Relaxed structures from a DFT study of an O vacancy near the interface of amorphous Y2O3 on amorphous SiO2

They can include metastable forms and reference structures, such as a clean host or a free molecule. Learned potentials proposed many of the starting structures, and made any amorphous part.

A periodic cell (O129Si35Y40, charge +2), relaxed in r2SCAN:
204
Lattice="11 0 0 0 11 0 0 0 24.2653" pbc="T T T"
Si 1.2 5.893 0.144
Y 7.264 9.694 0.43
O 10.73 5.297 0.528
Y 9.033 6.749 0.518
Si 4.268 0.937 0.591
O 10.413 2.302 0.569
O 1.23 7.437 0.679
O 6.913 7.584 0.75
O 5.702 0.348 0.956
O 8.681 0.321 0.99
O 2.324 5.174 1.085
Y 5.066 6.727 1.208
O 5.525 4.635 1.277
O 9.087 8.67 1.449
O 3.338 1.575 1.795
O 7.971 3.216 1.777
O 3.747 8.411 1.758
O 0.802 0.031 1.891
Y 3.758 3.771 2.113
Y 10.123 4.003 2.266
Y 7.07 1.176 2.575
O 8.693 5.978 2.557
O 6.759 9.773 2.603
Y 1.99 7.007 2.811
Y 10.093 10.029 2.769
O 5.577 2.809 3.188
Y 7.51 7.872 3.169
Y 6.958 4.542 3.31
Y 1.844 1.076 3.432
O 5.833 6.486 3.372
O 0.428 2.806 3.571
O 3.276 5.208 3.703
O 0.495 8.435 3.706
Y 4.681 9.507 3.696
O 8.822 0.625 3.842
O 0.431 5.628 3.787
O 5.918 0.443 4.423
O 3.22 7.932 4.503
O 8.944 8.835 4.531
O 3.116 10.715 4.579
O 8.806 3.97 4.662
O 2.924 2.516 4.901
Y 10.146 7.012 4.857
Y 9.963 2.027 5.101
Y 1.675 4.333 5.074
Y 5.056 2.26 5.221
O 6.226 8.551 5.187
O 0.508 0.287 5.263
Y 4.515 6.325 5.264
Y 7.562 10.478 5.311
Y 1.681 9.247 5.361
O 5.957 4.385 5.601
O 8.138 1.814 6.464
O 0.493 2.925 6.552
O 2.946 5.401 6.585
O 0.435 7.529 6.563
Y 2.13 1.272 6.675
Y 7.859 4.211 6.654
O 8.365 6.468 6.746
O 4.309 1.353 7.161
Y 6.751 8.126 7.323
O 4.38 7.933 7.363
O 6.629 10.381 7.411
O 2.1 10.142 7.452
Y 2.321 6.989 7.954
Y 10.988 9.993 8.344
Y 4.383 10.099 8.272
Y 7.568 1.117 8.414
Y 9.946 6.709 8.386
O 8.921 8.861 8.455
Y 0.006 3.191 8.64
O 6.58 3.211 8.734
O 9.083 4.445 8.664
Y 4.327 2.84 8.761
O 0.83 5.301 8.764
O 9.861 1.128 8.904
O 2.151 2.06 8.881
O 0.566 8.124 9.16
O 5.983 8.64 9.464
O 4.859 1.095 9.895
O 3.336 9.702 10.245
Y 7.48 4.516 10.283
O 2.785 6.969 10.258
O 0.761 10.666 10.285
O 8.602 6.732 10.389
Y 7.856 9.019 10.415
O 7.786 0.226 10.536
O 3.555 4.08 10.536
Y 1.618 5.214 10.736
Y 2.658 0.766 10.777
O 5.578 5.866 10.92
O 0.18 3.303 10.95
Y 9.976 0.776 11.061
Y 4.62 7.993 11.078
Y 1.36 8.627 11.086
O 0.043 6.62 11.512
Si 4.662 4.684 11.579
O 9.876 9.523 11.631
Y 6.168 1.341 11.657
Si 9.473 6.469 11.75
O 8.227 2.586 11.757
O 5.753 3.516 11.81
O 8.982 4.959 12.114
O 1.071 1.378 12.369
O 6.428 9.117 12.371
Si 0.571 2.881 12.486
O 4.143 0.879 12.595
O 3.744 5.335 12.84
O 3.133 8.418 12.768
Si 8.797 3.547 12.934
O 8.94 7.469 12.924
O 1.589 4.066 12.964
Si 9.618 8.944 13.118
O 10.218 2.938 13.401
Si 2.44 5.181 13.827
O 0.08 8.728 13.783
Si 6.921 9.727 13.796
O 8.559 9.95 13.814
O 6.254 0.273 13.891
O 1.423 6.451 13.971
Si 4.572 0.457 14.082
O 7.841 3.888 14.163
Si 3.515 8.579 14.323
O 4.164 10.014 14.606
Si 0.906 7.762 14.822
O 4.532 7.419 14.857
O 6.865 6.218 15.139
O 6.66 8.84 15.115
O 4.085 1.522 15.18
O 2.738 4.72 15.324
O 2.211 8.551 15.281
Si 7.373 4.729 15.478
Si 5.963 7.467 15.639
O 0.108 4.216 15.896
O 6.13 3.914 16.08
O 0.008 7.499 16.119
Si 1.659 4.152 16.407
O 1.973 2.586 16.495
O 8.629 4.796 16.5
Si 3.34 1.753 16.61
O 9.39 2.291 16.833
Si 9.871 3.83 16.891
O 2.856 0.397 17.321
O 6.883 1.689 17.34
O 5.811 7.455 17.266
Si 5.922 3.014 17.399
O 4.369 2.631 17.485
Si 10.592 7.899 17.64
O 9.103 8.513 17.598
O 1.744 5.005 17.783
Si 8.41 1.581 17.921
O 4.181 9.325 17.951
O 6.805 9.702 18.065
O 8.954 0.09 18.15
Si 5.592 8.672 18.342
O 10.41 4.041 18.41
O 0.542 8.953 18.422
O 10.639 6.559 18.502
Si 8.351 9.64 18.479
Si 3.452 10.614 18.592
O 6.357 3.877 18.701
Si 0.46 5.206 18.788
O 4.495 0.625 19.297
O 8.401 2.362 19.347
O 2.41 10.119 19.719
Si 1.087 9.222 19.932
Si 7.173 3.23 19.951
O 5.601 8.455 19.959
O 8.485 9.264 20.059
O 0.937 5.225 20.314
Si 4.999 1.136 20.74
O 6.16 2.252 20.729
O 1.322 7.832 20.753
O 0.038 10.1 20.814
O 7.696 4.385 20.931
O 3.295 6.127 21.051
Si 1.702 6.316 21.233
O 8.396 6.911 21.314
Si 5.462 9.21 21.422
O 5.639 10.829 21.415
O 3.764 1.814 21.531
Si 8.303 8.514 21.458
O 5.878 6.166 21.69
Si 7.424 5.704 21.82
Si 4.373 5.858 22.226
O 4.188 8.822 22.232
O 6.908 8.882 22.23
Si 10.671 10.075 22.396
O 4.409 4.236 22.503
O 9.426 8.987 22.565
Si 3.639 2.829 22.791
O 1.304 6.025 22.771
O 10.174 0.512 23.011
O 0.981 9.821 23.259
O 8.033 2.01 23.357
O 2.207 2.775 23.44
O 7.78 5.359 23.36
O 3.996 6.631 23.576
Y 2.83 8.762 23.928
O 4.715 2.281 23.963
Y 6.792 3.521 24.13
O 3.279 10.957 24.087
Y 1.193 0.973 24.231
Si 9.258 1.397 24.152

A periodic cell (O129Si35Y40, charge +1, net moment 1 μB), relaxed in r2SCAN:
204
Lattice="11 0 0 0 11 0 0 0 24.2653" pbc="T T T"
Si 1.218 5.908 0.159
Y 9.055 6.71 0.433
Y 7.287 9.653 0.439
O 10.398 2.298 0.533
O 10.764 5.273 0.513
Si 4.266 0.894 0.584
O 1.229 7.449 0.704
O 6.935 7.553 0.685
O 5.668 0.268 1.017
O 8.7 0.287 0.97
O 2.372 5.206 1.065
O 5.508 4.59 1.23
Y 5.092 6.697 1.172
O 9.131 8.608 1.431
O 3.3 1.574 1.731
O 7.934 3.119 1.691
O 3.788 8.396 1.711
O 0.806 0.067 1.874
Y 3.738 3.75 2.094
Y 10.072 3.971 2.255
O 8.641 5.864 2.382
Y 7.107 1.126 2.583
O 6.836 9.693 2.607
Y 10.14 9.995 2.745
Y 2.04 7.052 2.821
O 5.543 2.726 3.127
Y 7.605 7.77 3.138
Y 6.921 4.469 3.211
O 5.859 6.466 3.316
Y 1.872 1.074 3.439
O 0.461 2.833 3.544
Y 4.764 9.464 3.638
O 3.299 5.2 3.681
O 0.659 8.572 3.731
O 0.468 5.715 3.815
O 8.864 0.559 3.858
O 6.005 0.396 4.429
O 8.801 3.839 4.426
O 3.33 7.933 4.474
O 9.012 8.81 4.458
O 3.256 10.747 4.49
O 2.931 2.536 4.891
Y 1.668 4.348 5.045
Y 10.332 7.161 4.973
Y 9.985 2.007 5.071
Y 5.067 2.2 5.191
Y 4.551 6.261 5.221
O 6.29 8.459 5.21
O 0.61 0.341 5.264
Y 7.601 10.358 5.311
Y 1.876 9.325 5.411
O 6.022 4.328 5.462
O 8.216 1.956 6.507
O 0.448 2.993 6.549
Y 7.98 4.304 6.478
O 2.92 5.465 6.542
O 8.884 6.332 6.474
O 0.593 7.812 6.636
Y 2.1 1.398 6.732
O 4.293 1.455 7.176
O 4.247 8.119 7.38
Y 6.521 8.154 7.408
O 6.594 10.403 7.388
O 2.109 10.313 7.516
Y 2.322 7.017 7.985
Y 0.013 9.949 8.349
Y 7.653 1.093 8.403
Y 9.915 6.69 8.408
O 8.859 8.822 8.415
Y 4.31 10.238 8.377
O 8.991 4.431 8.624
Y 10.922 3.204 8.655
Y 4.302 2.853 8.834
O 0.791 5.306 8.752
O 9.887 1.099 8.923
O 2.099 2.168 8.926
O 0.526 8.097 9.22
O 6.543 2.835 9.28
O 5.885 8.745 9.507
O 4.627 1.034 9.916
Y 7.348 4.666 10.159
O 2.758 6.963 10.287
O 3.232 9.697 10.32
O 0.709 10.635 10.338
O 8.617 6.771 10.401
Y 7.816 9 10.402
O 7.753 0.189 10.508
O 3.604 4.093 10.635
Y 1.626 5.178 10.718
Y 2.566 0.776 10.845
O 0.144 3.351 10.972
O 5.535 5.951 11.015
Y 9.912 0.727 11.108
Y 4.568 8.032 11.126
Y 1.31 8.601 11.139
Y 6.157 1.477 11.515
O 0.018 6.506 11.556
O 9.806 9.446 11.635
Si 4.683 4.737 11.692
Si 9.439 6.396 11.764
O 8.293 2.351 11.999
O 5.807 3.619 11.97
O 8.823 4.894 12.017
O 0.92 1.407 12.42
O 6.421 9.054 12.397
Si 0.513 2.944 12.517
O 4.14 0.951 12.579
O 3.078 8.416 12.81
O 3.752 5.386 12.933
Si 8.754 3.539 12.974
O 1.645 4.048 12.964
O 8.947 7.37 12.982
Si 9.578 8.871 13.127
O 10.243 3.193 13.494
O 0.064 8.713 13.766
Si 6.902 9.726 13.792
O 8.546 9.891 13.839
O 6.25 0.27 13.854
Si 2.425 5.186 13.86
Si 4.587 0.493 14.045
O 1.394 6.444 14.005
O 7.824 3.945 14.205
Si 3.478 8.616 14.352
O 4.111 10.067 14.579
Si 0.883 7.766 14.827
O 4.494 7.465 14.906
O 6.612 8.889 15.146
O 4.114 1.55 15.17
O 6.848 6.266 15.155
O 2.17 8.575 15.31
O 2.708 4.745 15.37
Si 7.348 4.777 15.502
Si 5.937 7.504 15.653
O 0.087 4.257 15.96
O 6.094 3.972 16.101
O 10.968 7.51 16.117
Si 1.64 4.148 16.44
O 1.952 2.577 16.465
O 8.59 4.831 16.549
Si 3.335 1.764 16.578
O 9.369 2.319 16.83
Si 9.834 3.863 16.923
O 2.862 0.404 17.293
O 6.858 1.707 17.303
O 5.805 7.459 17.285
Si 5.894 3.031 17.387
O 4.34 2.648 17.479
Si 10.578 7.899 17.643
O 9.082 8.497 17.625
Si 8.382 1.58 17.888
O 1.737 4.947 17.851
O 4.168 9.327 17.951
O 8.935 0.088 18.101
O 6.786 9.718 18.071
Si 5.58 8.679 18.344
O 0.532 8.96 18.412
O 10.358 4.051 18.454
O 10.655 6.561 18.507
Si 8.333 9.648 18.476
Si 3.448 10.631 18.571
O 6.33 3.864 18.707
Si 0.438 5.193 18.824
O 4.502 0.633 19.276
O 8.369 2.324 19.332
O 2.396 10.15 19.696
Si 7.164 3.215 19.941
Si 1.095 9.223 19.916
O 5.597 8.452 19.955
O 8.466 9.295 20.063
O 0.893 5.229 20.357
Si 4.99 1.136 20.727
O 6.152 2.255 20.746
O 1.369 7.829 20.716
O 0.038 10.074 20.812
O 7.727 4.381 20.883
O 3.292 6.06 21.035
Si 1.71 6.317 21.235
O 8.389 6.918 21.297
Si 5.445 9.208 21.413
O 5.622 10.827 21.404
O 3.743 1.813 21.498
Si 8.285 8.521 21.45
O 5.881 6.135 21.628
Si 7.428 5.688 21.779
Si 4.39 5.822 22.199
O 4.154 8.817 22.189
O 6.888 8.877 22.222
Si 10.672 10.059 22.395
O 4.455 4.203 22.51
O 9.412 8.983 22.56
Si 3.662 2.802 22.784
O 1.325 6.091 22.784
O 10.188 0.503 22.991
O 8.022 1.946 23.309
O 7.777 5.32 23.311
O 0.976 9.796 23.26
O 2.238 2.784 23.447
O 4.031 6.621 23.533
O 4.752 2.198 23.915
Y 2.833 8.739 23.913
Si 9.252 1.375 24.129
Y 6.784 3.47 24.081
O 3.28 10.926 24.06
Y 1.203 0.976 24.233

A periodic cell (O129Si35Y40, charge -1, net moment 1 μB), relaxed in r2SCAN:
204
Lattice="11 0 0 0 11 0 0 0 24.2653" pbc="T T T"
Si 1.259 5.872 0.185
Y 9.078 6.639 0.391
Y 7.332 9.595 0.436
O 10.428 2.263 0.507
O 10.803 5.233 0.5
Si 4.301 0.85 0.567
O 6.973 7.495 0.59
O 1.289 7.411 0.731
O 8.756 0.228 0.944
O 5.705 0.241 1.021
O 2.428 5.137 1.024
O 5.508 4.521 1.21
Y 5.147 6.644 1.169
O 9.191 8.529 1.413
O 7.949 3.01 1.633
O 3.291 1.557 1.653
O 3.859 8.362 1.67
O 0.85 0.055 1.866
Y 3.751 3.704 2.149
Y 10.058 3.9 2.253
O 8.615 5.763 2.275
Y 7.196 1.035 2.619
O 6.897 9.594 2.553
Y 10.22 9.939 2.738
Y 2.139 7.11 2.845
O 5.565 2.596 3.067
Y 7.699 7.676 3.128
Y 6.924 4.374 3.171
O 5.916 6.426 3.287
Y 1.912 1.066 3.462
O 0.48 2.826 3.539
O 3.321 5.224 3.647
Y 4.921 9.44 3.672
O 0.517 5.802 3.774
O 0.849 8.683 3.774
O 8.967 0.466 3.877
O 8.798 3.727 4.291
O 9.105 8.717 4.396
O 6.201 0.32 4.474
O 3.473 7.95 4.463
O 3.462 10.832 4.463
O 2.984 2.6 4.804
Y 1.634 4.367 4.979
Y 10.543 7.27 5.045
Y 9.976 1.97 5.138
Y 5.109 2.077 5.155
Y 4.598 6.169 5.215
O 6.38 8.403 5.237
O 0.793 0.412 5.266
O 6.019 4.252 5.298
Y 7.776 10.22 5.431
Y 2.131 9.408 5.497
Y 7.941 4.399 6.45
O 9.257 6.151 6.391
O 0.44 3.06 6.54
O 2.81 5.568 6.457
O 8.218 2.221 6.578
O 0.716 8.094 6.678
Y 2.121 1.565 6.752
O 4.298 1.604 7.188
O 4.012 8.358 7.342
O 6.484 10.483 7.404
Y 6.325 8.167 7.476
O 2.123 10.538 7.583
Y 2.258 7.055 7.982
Y 0.052 10.071 8.222
Y 7.709 1.107 8.339
Y 9.78 6.692 8.444
O 8.453 8.55 8.353
Y 4.289 10.377 8.425
Y 10.867 3.278 8.651
O 8.939 4.5 8.676
O 0.751 5.372 8.775
O 2.082 2.334 8.944
Y 4.319 2.977 8.855
O 9.885 1.222 8.985
O 0.341 8.188 9.21
O 6.552 2.784 9.434
O 5.736 8.826 9.552
O 4.537 1.122 9.932
Y 7.252 4.754 10.086
O 2.664 7.042 10.287
O 0.65 10.706 10.319
Y 7.72 8.984 10.38
O 3.146 9.777 10.386
O 7.734 0.178 10.474
O 8.55 6.797 10.486
O 3.591 4.171 10.695
Y 1.59 5.215 10.722
Y 2.5 0.858 10.839
O 0.115 3.408 10.997
Y 9.857 0.738 11.11
O 5.489 6.041 11.127
Y 1.203 8.674 11.089
Y 4.463 8.091 11.157
Y 6.148 1.548 11.441
O 10.965 6.505 11.595
O 9.758 9.427 11.649
Si 4.668 4.794 11.764
Si 9.386 6.385 11.815
O 5.781 3.668 12.039
O 8.751 4.885 12.041
O 8.284 2.286 12.099
O 6.363 9.067 12.427
O 0.869 1.445 12.452
Si 0.471 2.985 12.533
O 4.127 0.982 12.577
O 2.989 8.434 12.853
Si 8.716 3.537 12.994
O 1.627 4.061 12.999
O 3.729 5.419 13.014
O 8.926 7.353 13.061
Si 9.532 8.867 13.143
O 10.22 3.264 13.527
O 0.012 8.744 13.814
Si 6.863 9.743 13.806
O 6.22 0.279 13.906
Si 2.387 5.202 13.892
O 8.506 9.895 13.857
Si 4.563 0.515 14.034
O 1.351 6.453 14.042
O 7.8 3.927 14.248
Si 3.421 8.648 14.375
O 4.058 10.1 14.591
Si 0.846 7.783 14.839
O 4.444 7.498 14.933
O 6.801 6.263 15.149
O 4.077 1.572 15.169
O 6.582 8.895 15.165
O 2.665 4.763 15.411
O 2.124 8.594 15.352
Si 7.307 4.78 15.511
Si 5.901 7.51 15.644
O 0.048 4.275 15.995
O 6.047 3.986 16.12
O 10.949 7.479 16.138
O 1.913 2.58 16.489
Si 1.601 4.153 16.466
Si 3.3 1.769 16.572
O 8.537 4.837 16.584
O 9.346 2.324 16.825
Si 9.79 3.874 16.941
O 2.838 0.402 17.289
O 6.832 1.701 17.281
O 5.793 7.438 17.281
Si 5.86 3.02 17.385
O 4.306 2.641 17.488
O 9.072 8.485 17.624
Si 10.566 7.882 17.653
Si 8.357 1.564 17.863
O 1.699 4.931 17.891
O 4.162 9.317 17.921
O 8.915 0.073 18.075
O 6.775 9.706 18.067
Si 5.569 8.662 18.328
O 0.529 8.944 18.409
O 10.309 4.052 18.479
O 10.626 6.558 18.542
Si 8.321 9.633 18.47
Si 3.448 10.619 18.548
O 6.303 3.833 18.713
Si 0.399 5.183 18.858
O 4.524 0.607 19.24
O 8.354 2.291 19.312
O 2.405 10.134 19.678
Si 7.16 3.187 19.931
O 5.586 8.42 19.93
Si 1.111 9.196 19.909
O 8.465 9.27 20.053
O 0.861 5.214 20.389
Si 4.995 1.105 20.702
O 6.165 2.217 20.743
O 1.398 7.796 20.685
O 7.754 4.364 20.833
O 0.056 10.036 20.809
O 3.293 6.005 21.025
Si 1.721 6.293 21.247
O 8.395 6.889 21.308
O 3.738 1.79 21.439
Si 8.285 8.495 21.445
Si 5.434 9.172 21.392
O 5.611 10.79 21.376
O 5.889 6.088 21.583
Si 7.433 5.643 21.767
O 4.131 8.773 22.137
Si 4.407 5.774 22.185
O 6.878 8.848 22.192
Si 10.698 10.023 22.399
O 4.47 4.156 22.478
O 9.412 8.968 22.544
Si 3.675 2.756 22.75
O 1.349 6.11 22.798
O 10.235 0.474 22.972
O 8.06 1.885 23.264
O 7.776 5.232 23.28
O 0.995 9.732 23.258
O 2.24 2.74 23.38
O 4.077 6.587 23.512
O 4.777 2.12 23.841
Y 2.873 8.687 23.92
O 3.326 10.868 24.035
Si 9.284 1.335 24.112
Y 6.792 3.376 24.086
Y 1.25 0.944 24.245

A periodic cell (O129Si35Y40, charge -2), relaxed in r2SCAN:
204
Lattice="11 0 0 0 11 0 0 0 24.2653" pbc="T T T"
Si 1.279 5.808 0.196
Y 9.069 6.564 0.399
Y 7.328 9.527 0.447
O 10.427 2.219 0.484
O 10.813 5.189 0.51
Si 4.306 0.803 0.567
O 6.96 7.426 0.611
O 1.341 7.347 0.746
O 8.758 0.175 0.9
O 5.704 0.187 1.038
O 2.449 5.02 0.969
O 5.496 4.46 1.22
Y 5.13 6.578 1.211
O 9.205 8.467 1.384
O 3.28 1.522 1.626
O 7.958 2.955 1.615
O 3.886 8.348 1.662
O 0.858 0.032 1.854
Y 3.738 3.655 2.211
Y 10.038 3.814 2.241
O 8.617 5.685 2.275
Y 7.253 0.99 2.622
O 6.942 9.544 2.556
Y 10.234 9.904 2.709
Y 2.161 7.171 2.877
O 5.583 2.522 3.035
Y 7.726 7.607 3.134
Y 6.919 4.299 3.191
O 5.954 6.36 3.297
Y 1.895 1.055 3.472
O 0.487 2.822 3.518
O 3.342 5.293 3.595
Y 4.979 9.449 3.682
O 9.037 0.439 3.849
O 0.539 5.867 3.787
O 0.911 8.755 3.804
O 8.745 3.62 4.314
O 9.151 8.67 4.349
O 6.3 0.289 4.485
O 3.526 7.99 4.466
O 3.565 10.908 4.474
O 3.013 2.658 4.654
Y 1.64 4.391 4.937
Y 5.055 1.966 5.093
Y 10.621 7.327 5.093
Y 9.994 1.934 5.239
Y 4.626 6.165 5.206
O 6.385 8.336 5.228
O 0.887 0.452 5.315
O 6.011 4.181 5.303
Y 7.861 10.144 5.428
Y 2.233 9.468 5.565
O 2.808 5.612 6.41
O 9.283 6.211 6.389
O 0.529 3.134 6.494
Y 7.934 4.517 6.464
O 0.786 8.19 6.694
Y 2.145 1.661 6.798
O 8.78 2.646 7.024
O 4.312 1.698 7.165
O 3.943 8.456 7.31
O 6.44 10.518 7.382
Y 6.264 8.208 7.468
O 2.17 10.645 7.628
Y 2.254 7.074 7.964
Y 0.095 10.185 8.223
Y 7.854 1.084 8.261
O 8.328 8.523 8.343
Y 4.315 10.448 8.445
Y 10.634 3.33 8.507
Y 9.751 6.783 8.479
O 0.7 5.412 8.689
Y 4.346 3.047 8.845
O 8.891 4.727 8.778
O 2.108 2.409 8.963
O 9.96 1.216 9.053
O 0.296 8.265 9.207
O 6.566 2.852 9.427
O 5.694 8.864 9.558
O 4.534 1.179 9.919
Y 7.198 4.841 10.107
O 2.631 7.05 10.269
O 7.747 0.226 10.419
Y 7.683 9.035 10.37
O 3.145 9.813 10.406
O 0.671 10.731 10.379
Y 1.543 5.177 10.611
O 8.506 6.891 10.553
O 3.584 4.212 10.702
Y 2.497 0.914 10.827
O 0.041 3.431 10.964
Y 9.877 0.765 11.138
Y 4.426 8.121 11.148
Y 1.191 8.691 11.078
O 5.459 6.093 11.152
Y 6.171 1.608 11.371
O 10.95 6.499 11.555
O 9.729 9.448 11.665
Si 4.651 4.831 11.777
Si 9.376 6.417 11.832
O 5.78 3.717 12.04
O 8.28 2.303 12.113
O 8.71 4.926 12.06
O 6.373 9.098 12.44
O 0.873 1.51 12.453
Si 0.44 3.041 12.493
O 4.165 1.008 12.567
O 1.599 4.123 12.936
O 2.977 8.433 12.865
Si 8.701 3.566 12.99
O 3.736 5.437 13.046
O 8.98 7.357 13.124
Si 9.537 8.89 13.161
O 10.212 3.317 13.519
O 0.029 8.801 13.821
Si 6.871 9.759 13.824
Si 2.36 5.23 13.861
O 8.514 9.907 13.896
O 6.235 0.289 13.955
Si 4.582 0.531 14.023
O 1.332 6.482 14.04
O 7.79 3.917 14.263
Si 3.421 8.662 14.377
O 4.059 10.115 14.576
Si 0.846 7.816 14.834
O 4.439 7.51 14.944
O 6.793 6.254 15.147
O 4.074 1.575 15.166
O 6.588 8.89 15.175
O 2.624 4.754 15.378
O 2.13 8.609 15.367
Si 7.294 4.772 15.516
Si 5.9 7.507 15.639
O 0.027 4.264 15.992
O 6.031 3.983 16.131
O 10.942 7.497 16.128
Si 1.584 4.141 16.445
O 1.904 2.569 16.485
Si 3.293 1.759 16.564
O 8.517 4.822 16.601
O 9.339 2.308 16.815
Si 9.774 3.861 16.941
O 2.837 0.391 17.285
O 6.825 1.687 17.273
O 5.799 7.418 17.278
Si 5.849 3.005 17.386
O 4.296 2.625 17.492
Si 10.567 7.87 17.648
O 9.068 8.465 17.635
Si 8.35 1.544 17.848
O 1.694 4.913 17.875
O 4.16 9.293 17.909
O 8.908 0.053 18.066
O 6.769 9.69 18.07
Si 5.567 8.639 18.321
O 0.536 8.923 18.407
O 10.305 4.034 18.476
O 10.629 6.538 18.526
Si 8.314 9.614 18.473
Si 3.452 10.598 18.536
O 6.293 3.805 18.721
Si 0.399 5.163 18.848
O 4.542 0.574 19.223
O 8.36 2.271 19.296
O 2.413 10.111 19.67
Si 7.165 3.157 19.927
O 5.583 8.385 19.92
Si 1.126 9.164 19.906
O 8.454 9.253 20.056
O 0.861 5.191 20.379
Si 5.01 1.067 20.689
O 6.188 2.17 20.736
O 1.42 7.76 20.672
O 7.765 4.336 20.819
O 0.068 9.994 20.808
O 3.295 5.953 21.038
Si 1.724 6.258 21.252
O 8.39 6.857 21.299
O 3.753 1.764 21.408
Si 8.28 8.463 21.444
Si 5.428 9.131 21.385
O 5.612 10.748 21.366
O 5.888 6.046 21.57
Si 7.433 5.606 21.761
O 4.119 8.731 22.115
Si 4.415 5.73 22.194
O 6.87 8.803 22.189
Si 10.704 9.981 22.397
O 4.486 4.112 22.485
O 9.411 8.934 22.534
Si 3.684 2.708 22.738
O 1.341 6.082 22.799
O 10.245 0.44 22.945
O 8.066 1.863 23.237
O 2.235 2.683 23.326
O 7.77 5.184 23.27
O 0.993 9.678 23.264
O 4.101 6.554 23.517
O 4.786 2.054 23.815
Y 2.889 8.641 23.922
O 3.336 10.819 24.024
Si 9.284 1.294 24.081
Y 6.776 3.328 24.096
Y 1.263 0.909 24.242
